Calculated properties

- a free-standing (110) film of 6 cation layers cut from rutile (P42/mnm) TiO2, 2×1 cell, bare, doped with 1 Mg for Ti and 1 O vacancy per 38 Å² cell, dopants in the second cation layer: r²SCAN+rVV10 (remark: not checked against measurements) ⟨ECoN⟩ of Mg 6.0, mean Mg bond distance 2.043 angstrom, mean Bader charge q_B of magnesium 1.69 e, minimum distance r_min from Mg to the O vacancy site 4.13 angstrom, average change in the vectors between bonded atoms far from any dopant 0.03 angstrom
- a free-standing (101) film of 6 cation layers cut from tetragonal (P42/nmc) ZrO2, indexed on a 3.6 × 3.6 × 5.2 Å cell, bare, doped with 1 Mg for Zr and 1 O vacancy per 45 Å² cell, dopants in the outermost cation layer: r²SCAN+rVV10 (remark: not checked against measurements) ⟨ECoN⟩ of Mg 4.1, mean Mg bond distance 2.072 angstrom, mean Bader charge q_B of magnesium 1.72 e, minimum distance r_min from Mg to the O vacancy site 3.97 angstrom, average change in the vectors between bonded atoms far from any dopant 0.01 angstrom